Compound	Symmetry	System	Theory	Remark	Result
3R-MoSSe	R3m	-	PET-OMat-S+D3(BJ) (machine-learned potential)	-	volume 18 Å³/atom
CdZn₄S₄Te	R3m, rhombohedral	-	PBE	-	formation energy -0.6 eV/atom
SnGeS₂Se₂	Pm, monoclinic	2D sheet, 3 layers	PBE+D3(BJ)	doubtful	ionization potential 5.5 eV
2H-TaS₂	P6₃/mmc, hexagonal	2D sheet, 1 layer	PBE+D3(BJ)	-	cleavage energy 0.6 J/m2
PdZn	R-3m, rhombohedral	(11-20) face, 8.5 Å film	PBE	-	calculated band gap 0.0 eV
LaRhSi₃	I4mm, tetragonal	(100) face, 8.5 Å film	PBE	-	work function 4.0 eV
TiTa2NbAl12	Pmmm	-	SCAN	-	density of states within about 0.4 eV of the Fermi level 0.243 states/eV per atom
GaAlSb₂	R3m, rhombohedral	(11-20) face, 8.8 Å film	PBE+D3(BJ)	-	electron affinity 4.0 eV